First-principles data

compound, space group, functional, remark, "E_mix (ref. TiAlO3 and TiGaO3, both R3c) [meV/atom]"
Ti2AlGaO6, R3, AM05, doubtful: it includes the strain energy of another functional's geometry, 3.029